Within PBEsol on HSE06 geometries, an O vacancy with added 2 F (charge 0; 5.5 Å into the amorphous In2O3 from the interface; nearest its centre are In at 1.3 Å, F at 1.4 Å and O at 2.1 Å) in a stack of bilayer of a-HfO2 on top of a-In2O3 (remark: atoms' shifts narrowly missed their lab check; one small model of the interface; includes a wider rearrangement of the stack) is found to have a defect-induced O 1s BE shift in the initial-state approximation (one atom, 5.8 Å from the defect center) of 0.16 eV.

The Sc_Zr-N_O associate in monoclinic zirconium(IV) oxide in P21/c (lowest-energy configuration for each charge state) was studied in DD-r²SCAN (remark: not checked against measurements), where its relaxation volume in charge state +1 with the Fermi level at the valence band maximum equals 1.9 Å³ and its defect relaxation volume in charge state +1 at E_F = E_CBM equals 2.2 Å³.